Computed values

At the PBE level, CsNpO4 (Cmcm) (no spin) shows an energy of formation of -2.46 eV per atom.